Computed values

InGaZnO4 (amorphous, quench rate = 3 K/ps), O atom (bonded to 3 In; 3.92 Å from the defect) at an O vacancy holding one H (charge -1; as H on metal; the missing O was bonded to 2 In and 1 Ga; nearest metals Ga at 1.7 Å, In at 1.8 Å, In at 2.2 Å, Ga at 3.3 Å and Zn at 3.5 Å)
functional: r²SCAN
remark: not checked against measurements; a learned potential made the glass; it may ionize in a larger cell; metals trap two of the electrons, and in HSE06 such forms are almost never as stable as charge +1; without the cell's charged background, about 0.2 eV higher per unit of positive charge; with the core hole its sign may differ
O 1s BE shift (initial state only) vs. mean O BE of the defect-free film: -0.75 eV
change in the atom's initial-state O 1s binding energy on introducing the defect: -0.03 eV